r²SCAN, for its lowest face run on AuBe5-type Ni5Zr (space group F-43m) finished: surface energy = 2.32 J/m², work function = 4.75 eV
r²SCAN+rVV10, for its lowest face run on NiAs-type IrSb finished: surface energy = 1.25 J/m², work function = 4.88 eV
r²SCAN+rVV10, for its lowest face run on ZrTe3 (space group P21/m) finished: surface energy = 0.20 J/m², work function = 5.00 eV
r²SCAN, for its lowest face run on tetragonal Al4FeMn (space group P4/mmm) finished: surface energy = 1.47 J/m², work function = 4.35 eV
r²SCAN, for its lowest face run on tetragonal Ga6NbZr (space group P4/mmm) finished: surface energy = 1.36 J/m², work function = 4.47 eV
r²SCAN, for its lowest face run on orthorhombic ZnHf2N (space group Cmcm) finished: surface energy = 1.66 J/m², work function = 4.65 eV
r²SCAN, for its lowest face run on Ni2Rh (space group Cmcm) finished: surface energy = 2.04 J/m², work function = 4.91 eV
r²SCAN, for its lowest face run on orthorhombic Zr2HfN (space group Cmc2_1) finished: surface energy = 1.81 J/m², work function = 3.39 eV